Relaxed structures from a DFT study of Al on Zr's site next to interstitial H in ZrO2 (P21/c)

They can include metastable forms, forms that only their symmetry keeps from distorting, and reference structures, such as a clean host or a free molecule. Many lattices were held, and may come from another functional. Learned potentials proposed many of the starting structures, and made any amorphous part.

A supercell with the defect (1 Al, 1 H, 96 O and 47 Zr atoms, charge -1, net moment 1 μB), relaxed in HSE06:
145
Lattice="-4.2917 -10.4497 -5.2508 4.2917 -10.4497 5.2508 -11.1685 5.2249 5.2802" pbc="T T T"
Zr -3.382 -10.221 -3.726
O -4.953 -9.104 -2.752
O -4.484 -11.796 -2.498
O -4.501 -6.552 -2.504
O -2.616 -14.783 -1.831
O -7.772 -9.562 -1.837
O -2.62 -9.548 -1.832
O -2.625 -4.294 -1.836
Zr -6.064 -10.672 -1.525
Zr -6.063 -5.432 -1.529
Zr -3.804 -13.284 -1.102
Zr -8.95 -8.069 -1.105
Zr -3.824 -8.05 -1.106
O -2.119 -17.403 -0.792
O -7.255 -12.164 -0.766
O -2.098 -12.161 -0.79
O -12.401 -6.936 -0.754
O -7.255 -6.929 -0.784
O -2.115 -6.926 -0.797
O -0.234 -19.635 -0.131
O -5.361 -14.428 -0.119
O -0.227 -14.407 -0.127
O -10.521 -9.182 -0.118
O -5.389 -9.179 -0.125
O -0.225 -9.182 -0.125
O -5.406 -3.961 -0.115
O -0.212 -3.948 -0.126
O -10.674 -3.918 -0.039
O -4.915 -11.724 0.126
O -4.921 -6.497 0.134
O -10.067 -6.513 0.153
O -4.782 -1.478 0.355
O -3.048 -13.938 0.79
O -8.187 -8.743 0.797
O -3.065 -8.716 0.777
O -3.002 -3.568 0.78
O -13.384 -3.48 0.838
O -8.185 -3.478 0.755
Zr -1.35 -18.072 1.083
Zr -6.478 -12.835 1.122
Zr -1.367 -12.799 1.144
Zr -11.637 -7.6 1.128
Zr -6.488 -7.609 1.109
Zr -1.349 -7.608 1.087
Zr -11.637 -2.376 1.132
Zr -1.336 -2.4 1.1
Zr -6.434 -2.38 1.169
Zr -4.228 -15.463 1.523
Zr 0.905 -15.432 1.533
Zr -9.397 -10.224 1.546
Zr -4.245 -10.228 1.526
Zr 0.896 -10.235 1.538
Zr -9.387 -4.977 1.516
Zr -4.229 -5.003 1.524
Zr 0.913 -5.009 1.523
Zr -4.258 0.172 1.487
O -2.53 -16.578 1.817
O -2.501 -11.259 1.823
O -7.685 -6.119 1.845
O -7.696 -0.904 1.849
O -7.698 -11.357 1.858
O -12.844 -6.115 1.867
O -2.54 -6.137 1.852
O -2.512 -0.905 1.851
O -5.826 -14.354 2.495
O -0.642 -14.271 2.505
O -10.96 -9.107 2.521
O -5.789 -9.11 2.517
O -0.718 -9.114 2.476
O -10.957 -3.872 2.548
O -5.789 -3.879 2.525
O -0.65 -3.892 2.504
O -5.807 1.333 2.475
O -5.358 -11.797 2.748
O -0.205 -6.586 2.748
O -5.326 -17.022 2.756
O -10.514 -11.796 2.787
O -10.512 -6.558 2.789
O -5.358 -6.573 2.765
O -10.518 -1.328 2.777
O -5.385 -1.339 2.834
O -0.306 -11.668 2.874
O -3.402 -14.73 3.349
O -8.619 -14.765 3.435
Al -1.761 -10.443 3.404
O -8.622 -9.536 3.428
O -3.411 -9.541 3.404
O 1.686 -9.531 3.385
O -8.6 -4.289 3.406
O -3.465 -4.328 3.427
O -8.63 0.914 3.433
Zr -6.916 -10.676 3.742
Zr -6.92 -5.452 3.743
Zr -1.759 -5.461 3.732
Zr -6.871 -15.884 3.759
Zr -12.083 -10.687 3.769
Zr -12.078 -5.442 3.758
Zr -12.106 -0.193 3.752
Zr -6.932 -0.22 3.758
Zr -4.647 -8.089 4.148
Zr -4.746 -13.374 4.176
Zr -9.819 -13.288 4.181
Zr 0.427 -13.216 4.177
Zr -9.84 -8.065 4.177
Zr 0.437 -8.117 4.152
Zr -9.831 -2.835 4.174
Zr -4.666 -2.845 4.187
Zr -9.816 2.407 4.188
O -2.861 -11.901 4.448
O -8.118 -12.147 4.491
O 2.183 -12.145 4.474
O -8.133 -6.915 4.487
O -2.967 -6.941 4.476
O -8.129 -1.7 4.496
H -3.451 -11.182 4.719
O -1.07 -9.391 4.999
O -6.244 -9.171 5.142
O -6.236 -3.96 5.151
O -10.953 -11.719 5.408
O -5.759 -11.692 5.387
O -10.947 -6.505 5.446
O -5.783 -6.496 5.398
O -0.642 -6.547 5.378
O -10.949 -1.265 5.402
O -5.795 -1.277 5.423
O -10.934 3.955 5.402
O -3.906 -8.767 6.037
O 1.217 -8.753 6.033
O -9.052 -8.738 6.049
O -9.062 -3.529 6.054
O -3.894 -3.526 6.061
O -9.053 1.709 6.072
Zr -7.351 -7.609 6.365
Zr -2.213 -7.634 6.362
Zr -7.355 -2.397 6.385
Zr -5.132 -10.221 6.819
Zr -5.091 -5.012 6.808
O -8.563 -11.323 7.117
O -3.392 -6.163 7.115
O -8.573 -6.146 7.127
O -8.553 -0.908 7.117
O -6.678 -9.09 7.779
O -6.667 -3.888 7.774
O -6.219 -6.559 8.025
Zr -7.786 -5.45 9.003
